Calculated properties

MoP in P-6m2, free-standing 0.48 nm thick (0001) film, 3 atomic layers, both faces P-terminated
functional: PBEsol on rescaled r²SCAN geometries
remark: a lower magnetic state may have been missed
DOS at E<sub>F</sub>: 1.28 states/(eV atom)

wurtzite Al0.67Sc0.33N with Mg on 2.08% of the cation sites and Ti on 2.08% of the cation sites, stress-free, one quasi-random Al30Sc16TiMgN48 cell
functional: HSE06
remark: not checked against measurements
lattice parameter a: 3.275 Å
c-axis lattice parameter: 4.988 Å

an O vacancy in amorphous In-Ga oxide (In:Ga = 1:1), 180-atom sample no. 4
functional: HSE06 (relaxed in HSE06) + transition-state theory with r²SCAN prefactors
remark: a learned potential made the glass; not checked against measurements; corrected for the glass's own relaxation
defect diffusivity at 100 °C in charge state +2, as log10(D in cm²/s): -22.3
defect diffusivity at 200 °C in charge state +2, as log10(D in cm²/s): -17.8
defect diffusivity at 300 °C in charge state +2, as log10(D in cm²/s): -14.9
defect diffusivity at 400 °C in charge state +2, as log10(D in cm²/s): -12.9

Bi-doped SiGe (F-43m, 6.25% of Ge sites substituted, 1.5×10²¹ cm⁻³), ordered alloy, periodic array of neutral dopants, at the undoped r2SCAN lattice, no spin-orbit coupling
functional: TASK on r²SCAN geometries
remark: not checked against measurements
Fermi-surface band velocity as a fraction of the undoped band's, corrected for folding by the dopant superlattice: 1.03
spectral weight retained by the unfolded band at E<sub>F</sub>: 76 %
contribution of bismuth orbitals to the band on the Fermi surface (FS): 10 %
projected weight of the undoped band on the atom to be replaced, at the Fermi surface: 3.2 %

polar orthorhombic (Pca21) ZrO<sub>2</sub> with Gd on 6.25% of the cation sites and compensating vacancies on 1.56% of the O sites, (001) film at +1% biaxial strain, one quasi-random Zr30Gd2O63 cell
functional: LDA
remark: not checked against measurements
mean strain-clamped static permittivity, electronic plus ionic: 26.9
out-of-plane static dielectric constant at fixed strain: 30.7
orientationally averaged ε<sub>∞</sub>: 5.41
long-axis (a) static dielectric constant, strain-clamped: 21.9
constant-strain static dielectric constant, b-axis component: 28.2
static relative permittivity ε<sub>r</sub> along the polar c-axis at constant strain: 30.7

model 4 of a 4H-SiC slab with SiO<sub>2</sub>-covered polar surfaces, C atom (bonded to 3 Si at 1.79 to 1.80 Å; 2.0 Å from the defect's centre; 5.9 Å into the 4H-SiC from the interface at the C face (000-1) of 4H-SiC) at a Si vacancy (charge -2; spin moment 2 μB; 3.9 Å into the 4H-SiC from the interface at the C face (000-1) of 4H-SiC) in a stack
functional: HSE06 ΔSCF
remark: atoms' shifts narrowly missed their lab check; one small model of the interface; the mean of any spin-split line
C 1s core-level shift relative to the mean binding energy inside defect-free 4H-SiC: -2.53 eV

amorphous Al<sub>2</sub>O<sub>3</sub> with 7.2 OH/nm², trimethoxy(phenyl)silane adsorbed, 2.22 nm² cell
functional: r²SCAN+rVV10
remark: one patch of a glass that a learned potential made; the slab has a lower form
shortest O–Al distance between the molecule and the surface (O in the molecule, Al in the surface): 2.03 Å
shortest O–H distance between the molecule and the surface (O in the molecule, H in the surface): 1.73 Å
largest relative Si–O bond length change (elongation) in the adsorbed molecule: 4 %
net charge of the adsorbed molecule by Bader charge analysis: 0.03 e

low-cristobalite SiO<sub>2</sub> (101) facet terminated by single silanols at 4.9/nm², C atom (in C5H15N2Si; bonded to 3 H and Si) of the adsorbed product of the step O-H* + SiMe2(NMe2)2 → O-SiMe(NMe2)2* + CH4, coverage 0.61 per nm²
functional: r²SCAN+rVV10
remark: the product may have lower forms
C–H bond length: 1.09 Å
C–Si bond length: 1.86 Å
height along the surface normal, measured from the adsorbate-free slab's topmost heavy atom: 1.9 Å

a single Mo adatom on Ag(100)
functional: transition-state theory on PBEsol with r²SCAN+rVV10's prefactor
remark: the same calculation in r2SCAN+rVV10 missed its lab check on barriers
per-path rate constant for hopping in the lowest-barrier direction at 25 °C: 130 s⁻¹
per-path rate constant for hopping in the lowest-barrier direction at 100 °C: 16000 s⁻¹
per-path rate constant for hopping in the lowest-barrier direction at 250 °C: 3.6e+06 s⁻¹
per-path rate constant for hopping in the lowest-barrier direction at 400 °C: 7.3e+07 s⁻¹

CH3F adsorbed on Si(111), with one H on each top Si atom, coverage 0.87 per nm², intact
functional: r²SCAN+rVV10
closest-contact distance between adsorbate F and surface H atoms not bonded to each other: 2.67 Å
maximum adsorption-induced C–F bond length change: 0.005 Å
maximum adsorption-induced C–H bond length change: -0.001 Å

ZrCl4 adsorbed on bare Ge(100), with buckled dimers (p(2×2)), coverage 0.78 per nm², intact
functional: r²SCAN+rVV10
deformation energy of the substrate: 0.29 eV
molecular deformation energy on adsorption: 1.26 eV
adsorbate-surface interaction energy E<sub>int</sub> at the adsorbed geometry: -2.80 eV
nonlocal dispersion component of E<sub>ads</sub>: -0.46 eV
ΔZPE of adsorption: 0.01 eV
maximum harmonic frequency of the adsorbate: 403 cm^-1

wurtzite GaN doped with 25% La on the cation sites, stress-free, one quasi-random Ga36La12N48 cell, uniform polarization reversal through the layered hexagonal structure
functional: HSE06 on r²SCAN+rVV10 geometries
remark: not checked against measurements
ΔE<sub>sw</sub> (switching barrier): 370.9 meV per formula unit

the gas-phase dissociative electron attachment e⁻ + SeH(NH2) → SeH + NH2⁻
functional: CCSD(T)//ωB97X-D3(BJ)
remark: not checked against measurements
thermochemical threshold at 0 K: 1.60 eV

gaseous GaMe2(iPr), name: isopropyldimethylgallium
functional: ωB97M-V//ωB97X-D3(BJ)
C 2p contribution to the orbital from which the electron is removed in vertical ionisation: 67 %
H 1s contribution to the orbital from which the electron is removed in vertical ionisation: 15 %
Ga 4p contribution to the orbital from which the electron is removed in vertical ionisation: 11 %
r<sub>rms</sub> of the orbital vacated on vertical ionisation: 2.0 Å

gas-phase reaction [ZnEtCl]2 → 2 ZnEtCl
functional: ωB97M(2)//PBE0-D3(BJ)
remark: not checked against measurements
enthalpy of dissociation at 298 K: 66.7 kJ/mol

an isolated pair of neutral Sb and Pt atoms, lowest electronic state found, relative to the separate atoms
functional: scalar-relativistic Hartree-Fock
remark: not checked against measurements
interaction energy ΔE<sub>int</sub> at 0.4 Å: 8604.5 eV
interaction energy ΔE<sub>int</sub> at 0.45 Å: 5993.5 eV
interaction energy ΔE<sub>int</sub> at 0.5 Å: 4321.9 eV
interaction energy ΔE<sub>int</sub> at 0.6 Å: 2413.1 eV
interaction energy ΔE<sub>int</sub> at 0.7 Å: 1395.7 eV
interaction energy ΔE<sub>int</sub> at 0.8 Å: 829.8 eV

Ni5Al3 in Cmmm, interstitial Ni, with the a axis shorter than b
functional: r2SCAN
remark: not checked against measurements
migration volume along a: 1.9 Å3
Vineyard prefactor for migration along a: 11 THz
imaginary mode frequency at the transition state (absolute value), hop along a: 2.1 THz

Al(CH<sub>3</sub>)ClI adspecies on the Al termination of CuAl<sub>2</sub>(001) (theta phase)
functional: detailed balance with unit sticking on RPBE//rev-vdW-DF2
remark: the same calculation in rev-vdW-DF2 missed its lab check on binding energies
log10 of the desorption rate constant in s⁻¹ at 200 °C: 7.1
log10 of the desorption rate constant in s⁻¹ at 300 °C: 8.9
log10 of the desorption rate constant in s⁻¹ at 400 °C: 10.1

crystalline HfF<sub>4</sub> in C2/c, etch reaction HfF4(s) + pyridine(g) → HfF4(py)(g) (py = pyridine)
functional: r²SCAN+rVV10
overall energy of reaction per atom etched: 1.53 eV

Cu2Al3 in P-3m1, 0.2 at.% excess Al
functional: PBEsol + transition-state theory with r²SCAN vibrations
remark: the same calculation in r2SCAN missed its lab check on diffusion in compounds; a lower path may exist
Arrhenius activation energy of the c-axis mass-transport diffusion coefficient of Al (not the tracer coefficient) at 300 °C: 1.20 eV
log₁₀ of the c-axis Al diffusivity for net mass transport (not the tracer diffusivity) in cm²/s at 100 °C: -18.3
log₁₀ of the c-axis Al diffusivity for net mass transport (not the tracer diffusivity) in cm²/s at 300 °C: -12.4
log₁₀ of the c-axis Al diffusivity for net mass transport (not the tracer diffusivity) in cm²/s at 400 °C: -10.8

N on O's site in amorphous In-Zn oxide (In:Zn = 1:2), at an O site originally bonded to Zn at 1.86 Å, Zn at 1.90 Å, Zn at 1.90 Å, Fermi level at the conduction band minimum, against ½N2 and ½O2
functional: DD-PBE0
remark: a learned potential made the glass; not checked against measurements, and a related check on crystals missed; one site in one model
formation energy at charge +1: 5.32 eV
formation energy at charge -1: 3.89 eV

Rh in Fm-3m, freestanding 3.08-nm-thick (111)-oriented thin film, 14 atomic layers
functional: RPBE on rescaled r²SCAN geometries
remark: functionals differ widely on its moments
DOS at E<sub>F</sub>: 1.49 states/(eV atom)

isolated neutral Be–P atom pair, lowest electronic state found, the interaction energy over the bare nuclei's repulsion
functional: scalar-relativistic r²SCAN
remark: not checked against measurements
Coulomb screening function at an internuclear distance of 0.7 Å: 0.0574
Coulomb screening function at an internuclear distance of 0.8 Å: 0.0434
Coulomb screening function at an internuclear distance of 0.9 Å: 0.0335
Coulomb screening function at an internuclear distance of 1 Å: 0.0256
Coulomb screening function at an internuclear distance of 1.1 Å: 0.0189
Coulomb screening function at an internuclear distance of 1.2 Å: 0.0131

InP (110) surface, bare before adsorption, with 5.4 × 10¹⁴ H atoms/cm² adsorbed, 1.47 nm² cell
functional: r²SCAN+rVV10
q_P from Bader analysis before modification, averaged over surface P that will bond to 1 added H: -0.82 e
mean net atomic charge (Bader) after modification, surface P with 1 added H neighbours: -0.16 e
mean d(P–In) of intact back bonds, pre-modification, surface P receiving 1 added H: 2.528 Å
average length of the unbroken P–In back bonds after surface modification, for surface P atoms with 1 added H attached: 2.595 Å

polar orthorhombic (Pca21) HfO2 with La on 3.12% of the cation sites and Ta on 3.12% of the cation sites, stress-free, one quasi-random Hf30LaTaO64 cell, uniform polarization reversal with the polar and spacer layers swapping roles
functional: r2SCAN
remark: the same calculation in r2SCAN+rVV10 missed its lab check; another path to the same state is lower; real films switch at far lower fields
forward-switching intrinsic E<sub>c</sub>, from the steepest gradient of the energy–polarization path: 16.4 MV/cm
theoretical intrinsic coercivity from the steepest slope of the polarization-reversal path, backward: 13.9 MV/cm

amorphous In2O3, In atom (bonded to 6 O at 2.16 to 2.30 Å), defect-free, quenched sample 1
functional: r²SCAN with semicore states
remark: such values missed their lab check, which had only other elements; a learned potential made the glass
quadrupole coupling constant C_Q of ¹¹⁵In: -143 MHz

neutral loss of CO on electron ionization of gaseous Ru(CO)<sub>3</sub>(PF<sub>3</sub>) (products: Ru(CO)<sub>2</sub>(PF<sub>3</sub>)⁺ + CO + 2 e⁻)
functional: r²SCAN-D4//ωB97X-D3(BJ)
remark: not checked against measurements
thermochemical threshold at 0 K: 9.44 eV

surface-hydroxylated anatase TiO<sub>2</sub>(001) (4.7 OH_t/nm²), C atom (in C6H6N; bonded to H and 2 C; one of 5 alike) of the adsorbed product of the step OH* + aniline → NHPh* + H2O, coverage 0.78 per nm²
functional: r²SCAN ΔSCF on r²SCAN+rVV10 geometries
remark: the real surface's full reconstruction is left out; the product may have lower forms
BE(C 1s) relative to E<sub>vac</sub> of the surface prior to adsorption (single-line experimental calibration): 289.25 eV

NaCl in Fm-3m, (111) cleavage, cut between atomic planes 1.62 Å apart, with Na outermost on one side and Cl on the other
functional: HSE06 on r²SCAN geometries
remark: not checked against measurements; may depend on the slab's thickness; may be of another magnetic state
Griffith work of fracture after relaxation in a 1×1 in-plane cell (both fracture surfaces together): 3.50 J m⁻²

amorphous HfO2 with 6.7 OH per nm², bis(ethylcyclopentadienyl)ruthenium adsorbed on a full inhibitor layer of 3-hexyne (bound by hexyne + H* → C6H11*; 2.5 per nm²), 1.19 nm² cell, gas at 10 Pa
functional: transition-state theory on ωB97M-V//r²SCAN+rVV10
remark: not checked against measurements; one patch of a glass that a learned potential made; with estimated vibrations
log₁₀ of the equilibrium fractional surface coverage of the undissociated molecule at 250 °C, reactions excluded: -6.6

electron-induced loss of a singly charged bromine cation from gas-phase CHClBr leaving neutral CHCl and 2 free electrons
functional: r²SCAN-D4//ωB97X-D3(BJ)
remark: not checked against measurements; a ground state's spin is unsure
thermochemical threshold at 0 K: 14.96 eV

gaseous Ni(acac)2, name: bis(acetylacetonato)nickel
functional: r²SCAN-D4//ωB97X-D3(BJ)
remark: not checked against measurements
VDE (anion): 1.56 eV